The (110) surface of CdHg2Te3 (space group F222) (4.5 Å film) was studied in GGA-PBEsol, where its work function Φ equals 4.51 eV.
A Sb_Se center in Te2Se (space group R3m, rhombohedral) (1 in 16) was studied in PET-OMat-S+D3(BJ) (machine-learned potential), where its energy of substitution equals 0.50 eV.
Within r²SCAN, a neutral V_O center (site 4 of 8) in Ti3SiO8 (space group Pm, monoclinic) (24-atom cell) is found to have a net spin magnetization integrated over the cell of 2 μ_B and a max. atomic spin moment ms of 0.554 μ_B.
A Bi_Se center in ordered MgSe0.5Te0.5 (space group R3m, rhombohedral) (1 in 16) was studied in HSE06 (remark: doubtful), where its computed largest eigenvalue gap in the neighborhood of the Fermi level equals 1.231 eV.
Within HSE06+D3(BJ), a sheet of YClBr2 (space group C2/m) (5 layers) is found to have a computed direct gap Eg,dir of 5.113 eV.
A thin (110)-oriented layer of RhNb4Ta3 (about 9 Å thick, with Zr for the outermost Nb) was studied in GGA-PBEsol, where its computed VBM–CBM gap equals 0.00 eV.
Ag-site vanadium (site 1 of 2) in Ag3PSe4 (space group Pmn21, orthorhombic) (16.7% V) was studied in r²SCAN, where its average nearest-neighbor distance at the 6-coordinate dopant site equals 2.767 Å and its atomic volume change ΔΩ/Ω0 equals 4.962 %.
Within SCAN, a Mo_Fe center in Al5FeSc (space group P4/mmm, tetragonal) (1 in 4) is found to have a D(E) averaged from about 0.4 eV below to about 0.4 eV above EF of 0.450 states/eV per atom.
Within HSEsol, the CuScBaSe3(010) surface (space group P21/m, monoclinic) (6.0 Å film) is found to have a computed VBM–CBM gap of 1.81 eV.
Within PET-OMat-S (machine-learned potential), a Sn_Si center in Sr2LiSiO4F (space group P21/m, monoclinic) (1 in 4) is found to have an energy of substitution of 5.90 eV.
Within LDA, Al3GaIn2P6 (space group C2, monoclinic) is found to have a computed largest eigenvalue gap in the neighborhood of the Fermi level of 1.462 eV and a computed energy gap between occupied and unoccupied states of 1.462 eV.
A neutral In-on-P antisite (next to 4 Al) in InAl5P6 (space group C222) (24-atom cell) was studied in GGA-PBEsol (remark: doubtful), where its net spin magnetization integrated over the cell equals 0.359 μ_B and its max. atomic spin moment ms equals 0.067 μ_B.
Within GGA-PBEsol, the (010) surface of La5YIn6 (space group Immm) (7.7 Å film) is found to have a computed VBM–CBM gap of 0.00 eV.
RhIr4Nb5 (space group P4/mmm, tetragonal) was studied in PET-MAD-S 1.6 (machine-learned potential), where its elastic constant C44 equals 85.34 GPa, its Poisson's ratio νH in the Hill approximation equals 0.354, its aggregate compressional wave velocity VP equals 4.847 km/s, its polycrystalline transverse sound velocity equals 2.306 km/s and its Debye characteristic temperature from elastic data equals 306.9 K.
Cd substituting for Ga in GaAl4P2As3 (space group R3m) (1 in 4) was studied in MVS (remark: doubtful: the moment doesn't fit the electron count, so bands are partly filled on this k-mesh), where its net spin magnetization integrated over the cell equals 0.536 μ_B and its max. atomic spin moment ms equals 0.085 μ_B.
Within r²SCAN+D4, a neutral V_Ga center in BiGaCsH (space group P3m1, trigonal) (36-atom cell, from the pure elements) (remark: doubtful) is found to have a defect formation energy of 1.40 eV.